Simulation summary

Experimentally, BaI2 (Pnma) has a formation enthalpy of -605 kJ/mol, or -2.09 eV/atom (PbCl2 type).
Task: estimate the vdW-DF-cx result for orthorhombic BaI2.
Answer: energy of formation -1.87 eV/atom

Q: What does PBE+U give for BaMnF4 (space group Cmc2_1, No. 36)?
A: The isotropic shear modulus is 20.9 GPa, the isotropic Young's modulus is 55.3 GPa, the isotropic Poisson's ratio is 0.322, the elastic constant C11 is 121 GPa, the elastic constant C12 is 32.8 GPa and the elastic constant C13 is 51.7 GPa.

Measurements on WSe2 (P63/mmc) find a formation enthalpy of -185.3 kJ/mol (298 K).
Task: estimate the r2SCAN, corrected for spin-orbit coupling result for 2H-WSe2 (space group P6_3/mmc, No. 194).
Answer: energy of formation -0.59 eV/atom

When KF (Fm-3m) is measured, the formation enthalpy is -566.1 kJ/mol (cubic, 298 K).
Task: estimate the PBE0 result for rocksalt KF.
Answer: energy of formation -2.81 eV/atom